| compound | space group | system | method | remark | result |
|---|---|---|---|---|---|
| oxygen in-diffusion at Rh(111) | - | 5.3 O/nm² adlayer (3/cell), weakest-bound atom, subsurface ≤ 2.15 Å deep → 2.15–4.3 Å deep, most stable site of each range, rest on the surface | rev-vdW-DF2 | not checked against measurements; not the effective barrier, as the route passes a lower minimum that would trap the atom | energy of the saddle point relative to the starting site, without zero-point energy 2.47 eV |
| RuOF4* → RuF4* + O* on Ru(0001) precovered with 15.7 Zn/nm² | - | lateral cell area: 1.02 nm² | r2SCAN+rVV10//rev-vdW-DF2 | the same calculation in rev-vdW-DF2 missed its lab check on clean surfaces' barriers; the barrier may be far too high, as the path may not begin at the reactant's lowest pose; it binds differently on the clean surface | transition-state energy relative to that on the clean surface, both referenced to the gas phase 1.97 eV |
| single Sn adatom at a close-packed step of fcc Co(100) | - | - | transition-state theory on r2SCAN+rVV10 with RPBE's prefactor | this method missed its lab check on barriers | hop-over (roll-over) step-descent rate per path at 25 °C 58 s⁻¹; hop-over (roll-over) step-descent rate per path at 100 °C 7600 s⁻¹; hop-over (roll-over) step-descent rate per path at 250 °C 2e+06 s⁻¹; hop-over (roll-over) step-descent rate per path at 400 °C 4.3e+07 s⁻¹ |
| amorphous In-Zn mixed oxide with a molar In-to-Zn ratio of 2:1 | - | In atom (bonded to 6 O; 3.89 Å from the defect) at an O vacancy holding two H (charge 0; as two H on metals; the missing O was bonded to 2 In and 2 Zn; nearest metals Zn at 2.1 Å, In at 2.3 Å, In at 2.5 Å, In at 3.0 Å and Zn at 3.3 Å) | LAK on r2SCAN geometries | such values missed their lab check, which had only other elements; a learned potential made the glass; includes a lasting rearrangement of the glass | ¹¹⁵In quadrupolar coupling constant C_Q -75 MHz |
| aqueous cleavage of the Hf-O bond in Hf(OH)3-OY(OH)2(H2O) (cluster model of doped or mixed HfO2) by HF2⁻ | - | with 3 extra explicit water molecules and 1 M etchant, route where the new group first attaches to the metal | ωB97M-V/SMD//B3LYP-D4 | this method missed its lab check; includes the metal's uptake of water; the metal may hold too few waters; forms with a further bridge, which can be much lower, were left out | Gibbs energy change ΔG for forming the prereaction complex from the separated reactants at 25 °C -111.4 kJ/mol; relative free energy of TS2 at 25 °C (Hf-F bond formation, separated reactants taken as zero) -113.3 kJ/mol; Gibbs free energy change at 25 °C from the separated reactants to the second intermediate, with the bond intact and a new non-water ligand on the metal center -185.7 kJ/mol; G_rel of the 3rd TS (Hf-O bond-breaking step, T = 25 °C, zero at isolated reactants) -115.7 kJ/mol |
| polar orthorhombic hafnium oxide | Pca21 | F_O–F_O center, charge -1, spin 1/2, on the O site with 3 Hf at a mean 2.10 Å and the O site with 4 Hf at a mean 2.18 Å, about C1 symmetry, nucleus: F with 3 Hf at 2.12 to 2.30 Å, 1 F at 2.24 Å and 2 O at 2.32 to 2.43 Å, part of the defect, 3.28 Å from the atom with the most spin | DD-PBE0 on HSE06 geometries | this charge is never the stable one; the electron may be partly the host's own | ¹⁹F isotropic hyperfine interaction A_iso 71.7 MHz; anisotropic ¹⁹F hyperfine constant b (A∥ = a + 2b) 11.3 MHz; atomic spin population (Voronoi partitioning) 0.019 electrons |
| reaction tmeda* → CH3N(CH2)CH2CH2N(CH3)CH3* + H* on Al-terminated NiAl(100) | - | tmeda: tetramethylethylenediamine | rev-vdW-DF2 | - | transition-state C–H bond length for the bond being broken 1.50 angstrom; rigid-slab imaginary frequency at the first-order saddle point, given as a positive number 1410 cm^-1; net QTAIM charge on the adsorbate in the transition state -1.07 e; ΔE_ZPE‡ for the forward reaction -0.23 eV |
| wurtzite AlN | P63mc | Be on Al's site next to Mg on Al's site, charge 0, spin 1, about C1 symmetry, nucleus: Be with 3 N at 1.68 to 1.70 Å, part of the defect, 2.58 Å from the atom with the most spin | HSE06 | - | principal hyperfine value of Be-9, smallest in magnitude 2.60 MHz; principal ⁹Be hyperfine coupling of middle magnitude 3.66 MHz; principal ⁹Be hyperfine coupling largest in magnitude 4.15 MHz |
| Al3Ir | P63/mmc | free-standing (10-10) slab, 0.83 nm thick,, 7 atomic layers, symmetric Al termination | PBEsol on rescaled r2SCAN geometries | this method missed its lab check on elements' work functions | work function Φ 4.20 eV |
| am-In2O3 | - | In atom (neighbours O at 2.08, 2.17, 2.17 and 2.34 Å; H at 1.76 Å; nearest metal In at 2.99 Å; 1.76 Å from the defect) at an O vacancy with one H 2.1 Å away (charge -1; as H on metal; the missing O was bonded to 3 In; the metals nearest to the vacant site are In at 1.6 Å, In at 1.8 Å, In at 2.1 Å, In at 3.6 Å and In at 3.8 Å) | r²SCAN | not checked against measurements; a learned potential made the glass; it may ionize in a larger cell; metals trap two of the electrons, and in HSE06 such forms are almost never as stable as charge +1; without the cell's charged background, about 0.2 eV higher per unit of positive charge; with the core hole its sign may differ | In 1s binding energy shift in the initial-state approximation, relative to the In mean in the pristine film 0.30 eV; In 1s BE shift (initial state only, same atom, defective minus pristine) 0.12 eV |
| aqueous-phase reaction of H2O2 with the titanium silicate model cluster TiF3–OSi(OH)3 that breaks the Ti–O bond but preserves the O–O bond | - | with 3 extra explicit water molecules and 1 M etchant, route where the new group first attaches to the metal | ωB97M-V/SMD//B3LYP-D4 | this method missed its lab check; the change with temperature is unreliable; the metal has fewer neighbors than in many solids, so may react far more easily than its film; the metal may hold too few waters; ωB97M-V's barriers on metals are below measured ones; forms with a further bridge, which can be much lower, were left out | ΔG‡ at 80 °C (maximum rise in G from the reactants or any prior minimum) 34.4 kJ/mol; log10 of the reaction rate per bond in 1/s from the Eyring equation at 80 °C with 1 M etchant 7.8 |
| unsupported 8-cation-layer (011) slab cleaved from ferroelectric o-Hf0.5Zr0.5O2 (Pca21) | - | polarization along c, alternating Hf and Zr planes, 1 Cl⁻ adsorbed on the positive surface and as many H⁺ on the negative surface per 37 Å² cell | r2SCAN+rVV10 | not checked against measurements; the bare film is only metastable; sensitive to the arrangement of H | Δ(E_vac − E_VBM) relative to the bare film (bulk VBM, mean of the two faces) 1.22 eV |